compound & symmetry & case & method & remark & result \\
\hline
initially bare TiN(100), after adsorbing 2.8 Br per nm² & - & 0.71 nm² cell & r2SCAN+rVV10 & - & pre-modification mean Bader charge of surface Ti that becomes bonded to 1 added Br 1.84 e; mean Bader charge of surface Ti bonded to 1 added Br, after modification 1.94 e; mean Ti–N back-bond length before modification, for back bonds that stay intact, surface Ti bonded to 1 of the added Br 2.092 Å; mean bond distance from surface Ti carrying 1 added Br to its back-bonded N neighbors, intact bonds, after modification 2.148 Å \\
a-InGaZnO$_{4}$ (cooling rate 270 K/ps) & - & Ga atom (bonded to 4 O; 3.75 Å from the defect) at an O vacancy (charge +2; the missing O was bonded to 1 Ga and 2 Zn; nearest metals Ga at 2.0 Å, Ga at 3.0 Å, Zn at 3.0 Å, Zn at 3.0 Å and Ga at 3.1 Å) & DFT (r2SCAN) & not checked against measurements; a learned potential made the glass; includes a lasting rearrangement of the glass; without the cell's charged background, about 0.2 eV higher per unit of positive charge; with the core hole its sign may differ & initial-state Ga 1s core-level shift (CLS) from the mean Ga binding energy in the defect-free film 0.08 eV; initial-state Ga 1s core-level binding energy shift relative to the same atom in the defect-free structure 0.20 eV \\
α-quartz SiO2 & P3221 & F on O's site next to a vacancy of Si, charge -2, spin 1/2, about C1 symmetry, nucleus: Si with 4 O at 1.61 to 1.62 Å, 4.23 Å from the atom with the most spin & DD-PBE0 on HSE06 geometries & HSE06, which gave the structure, may spread the hole too far; the isotropic part lacks core polarization & Fermi-contact hyperfine coupling a for silicon-29 -3.42 MHz; axial component b of the ²⁹Si hyperfine tensor (A∥ = a + 2b) -0.52 MHz \\
amorphous multicomponent oxide with In, Ga and Zn cations in a mole ratio of 3:1:1 & - & O vacancy (charge +1; the missing O was bonded to 3 In and 1 Ga; nearest metals In at 1.9 Å, Ga at 2.0 Å, In at 2.7 Å, In at 2.7 Å and In at 3.6 Å) & DFT (r2SCAN) & not checked against measurements; a learned potential made the glass; this form is never the stable one in HSE06 & root-mean-square width of the entire electron spin resonance spectrum arising from indium, gallium and hydrogen hyperfine interactions 239.4 mT; overall ESR hyperfine broadening from In, Ga and H nuclei (standard deviation σ, single dominant nucleus excluded) 25.0 mT; spin-density participation ratio normalised to a cell of about 170 atoms 0.062 \\
the reaction SiClI3* → SiClI2* + I* on Ni-terminated δ-Ni2Si(100) (axes b < a < c) & - & - & optB88-vdW//rev-vdW-DF2 & not checked against measurements; a bond is so stretched that an adsorbate may be little more than its pieces & reaction energy relative to isolated adsorbed species, without coadsorbate interactions -2.06 eV \\
gas-phase dissociative electron attachment e⁻ + WF6(NMe3) → WF6⁻ + NMe3 & - & - & PBE0-D3(BJ)//ωB97X-D3(BJ) & not checked against measurements & thermochemical threshold at 0 K -2.58 eV \\
Rh (rhodium) & Fm$\bar{3}$m & unsupported (100) film with a thickness of 0.38 nm, made, number of atomic layers N = 2 & PBEsol on rescaled r2SCAN geometries & this method missed its lab check on elements' work functions & WF 5.30 eV \\
gaseous TaClBr2⁻ & - & quartet, anion of: dibromochlorotantalum & r2SCAN-D4//ωB97X-D3(BJ) & - & ΔE$_{el}$(quartet → doublet) 0.28 eV \\
N vacancy near the interface of SiO$_{2}$ on polar Al$_{0.25}$Ga$_{0.75}$N surfaces & - & 1.3 Å into the Al0.25Ga0.75N from interface 1, the metal face, (0001), of Al0.25Ga0.75N against SiO2, total charge +2, reaction: H in the N vacancy → the vacancy + H on a nearby anion & DFT (r2SCAN) & one path at one site in one model; may include a change elsewhere in the stack; not checked against measurements & E$_{a}$ (forward) 1.49 eV; barrier height for the reverse reaction 2.06 eV; reaction energy (negative = exothermic) -0.57 eV \\
free-standing (110) slab of nonpolar orthorhombic (Pbcn) ZrO$_{2}$ with 3 cation layers & - & indices in the a, b, c = 5.0, 5.6, 5.2 Å setting, adsorbate-free & LDA on r2SCAN+rVV10 geometries & not checked against measurements; the Pbcn crystal isn't quite a minimum; it may have no barrier to the lower form; only metastable & γ$_{surf}$ (mean of both faces) 1.47 J/m2; ΔE vs. bulk monoclinic (P21/c) 796.8 meV per cation; magnitude of the vacuum-level step across the film 0.01 eV \\
ZnSe (zinc selenide) & F$\bar{4}$3m & I substituting for Se at the (111) coherent twin boundary, rotational twin, charge state +1 & PBEsol on r2SCAN geometries & not checked against measurements & dopant segregation energy at the site closest to the fault plane, taken from the side of the polar fault with the lower dopant energy, negative values meaning segregation is favored -0.013 eV \\
Cu & Fm-3m & adsorbed atomic O on the (111) surface, unreconstructed, with the B step (close-packed, with a triangular microfacet), on the vicinal (332) surface with terraces 11.7 Å wide, one O per 7.6 Å of step, with O at the step, in an fcc hollow, bonded to 2 Cu of the step's edge and 1 Cu of the terrace & DFT (PBEsol) & converged only to about 0.04 eV & change in work function (Φ − Φ$_{clean}$) 0.38 eV \\
platinum film strained to the in-plane lattice constant of monolayer WS$_{2}$ & - & 2-ML overlayer & r2SCAN+rVV10 & - & workfunction 5.73 eV; d$_{min}$(first layer–S_sub) 2.27 Å; mean Bader charge per first-layer atom 0.07 e; unsigned Hirshfeld spin moment per atom in the outermost layer 0.55 μB; d-band centre of the outermost atomic layer, referenced to the Fermi energy -1.80 eV \\
asymmetric 52.2° grain boundary (3 -4 0)/(2 -11 10) (Σ75) in CsCl-type IrAl & - & - & LAK + Landauer transport & the same calculation in r2SCAN missed its lab check on pure metals' clean boundaries; a form of nearly equal energy has another resistance; may not be converged & resistance–area product (RA) 11.7 fΩ m²; R̄ 76.7 %; areal Landauer conductance 0.06537 ×10¹⁵ S/m² \\
the gas-phase ion-pair formation e⁻ + SO2Cl2 → SO2Cl⁺ + Cl⁻ + e⁻ & - & - & r2SCAN-D4//ωB97X-D3(BJ) & not checked against measurements & thermochemical threshold at 0 K 8.92 eV \\
pristine Ru(0001) slab & - & band of the antisymmetric Ru-N stretch of NH bonded to N and two Ru (mixed with the skeletal bend at NH bonded to N and two Ru; one mode per cell) at the reacting site after the step N2H4 → NHNH2* + H* (N2H4 dissociates at a bond to H), simulation cell of 1.0 nm² & DFT (PBEsol) & not checked against measurements; the product may have lower forms & IR intensity per cell with the field normal to the surface 0.0 km/mol \\